DFT results

When aqueous [Ni(CH2N5)(H2O)5]⁺ (octahedral, triplet, ligand bound by 1 ring N; ligand, in any protonation state: 5-aminotetrazolate) is calculated with ωB97M-V/SMD//B3LYP-D4 with no outer waters, the Ni–N(ring) WBI is 0.25, the lowest Wiberg index between nickel and an aqua ligand is 0.15 and the maximum Ni–OH₂ Wiberg bond index is 0.17.